Calculated properties

Calculations on the (110) surface of Ir3Rh5 (space group P4/mmm) (3.8 Å film) with HISS yield a N(E) within ~0.2 eV of E_F of 0.996 states/eV per atom.

Calculations on tetragonal Li₄Be₂SnGe (space group P4̄m2, tetragonal) with PBEsol+D3(BJ) (remark: doubtful: it includes the strain energy of another functional's geometry) yield an enthalpy of mixing ΔH_mix from the F4̄3m end members Li₂BeSn and Li₂BeGe of 10.81 meV/atom.

Calculations on the (100) surface of LaPdCuSn2 (space group P4/nmm) (9.0 Å film) with PBEsol yield a vacuum work function of 4.1 eV.

Calculations on Sr2CaLaTe4 (space group P2/m) with PET-OMAD-S (machine-learned potential) yield a V/N of 34 Å3/atom.